| compound | case | functional | remark | result |
|---|---|---|---|---|
| an α-In2Se3-type monolayer of Al2Te3 | in a form with sixfold metals and the middle anion centred (AbCaB), on its own relaxed lattice | DFT-LDA | not checked against measurements; the gap closes away from the polar form, so it's sensitive to the k-mesh | total energy referenced to the polar state 67.43 meV per 5-atom cell |
| single quintuple layer of Ga₂Se₂Te in the α-In₂Se₃ type with Se-Ga-Te-Ga-Se atomic sheets from the bottom | in a form with both metals fourfold, on its own relaxed lattice | r²SCAN+rVV10 | not checked against measurements; rough, as the gap is nearly or fully closed; the gap closes away from the polar form, so it's sensitive to the k-mesh; the polar form is unstable | total energy referenced to the polar state -88.27 meV per 5-atom cell |
| single quintuple layer of Ga₂SeTe₂ in the α-In₂Se₃ type with Se-Ga-Te-Ga-Te atomic sheets from the bottom | relative to polar (tetrahedral site at bottom), AbCaB stacking with both metal sites octahedral and the middle anion centred, polar lattice | DFT (PBEsol) | not checked against measurements; rough, as the gap is nearly or fully closed; the gap closes away from the polar form, so it's sensitive to the k-mesh | total energy referenced to the polar state 127.90 meV per 5-atom cell |
| an α-In2Se3-type monolayer of GaInS2Se (S-Ga-Se-In-S from the bottom) | the polar form is the one with its fourfold metal below, in the reversed form with its fourfold metal above, on the polar form's lattice | r2SCAN meta-GGA | not checked against measurements | total energy referenced to the polar state 428.10 meV per 5-atom cell; electrostatic potential difference (top vacuum minus bottom vacuum) 1.262 V |